Simulation summary

crystal & symmetry & method & remark & E_form [eV atom⁻¹] \\
\hline
ScB4P5 & I-4 & PBEsol & - & -0.2 \\
WNi2Ga & P4/mmm, No. 123 & LDA & - & -0.2 \\
Zr4Si5Ge3 & Cm & PBEsol & - & -0.7 \\
La4Al3In & C2/m & PET-OMAD-S (machine-learned potential) & - & -0.5 \\
Zn2ScAl3O8 & Cm & PBEsol & - & -2.7 \\
Mg3Ga2O6 & R3m & HSE06 & - & -2.3 \\
MoReSe4 & P21/m & r2SCAN+D3(BJ) & - & -0.5 \\
L12 Pt3Ag & Pm-3m, No. 221 & PET-OMat-S (machine-learned potential) & - & 0.0 \\
WTa3Se8 & P-6m2, No. 187 & HSE06+D3(BJ) & doubtful: it includes the strain energy of another functional's geometry & -0.8 \\
InGeP & Cm & optB86b-vdW & doubtful: it includes the strain energy of another functional's geometry & 0.1 \\
MnNi3S4 & P-43m, No. 215 & LAK & - & -0.5 \\
Ag2MgSiSeTe3 & Cm, No. 8 & r2SCAN & - & -0.4 \\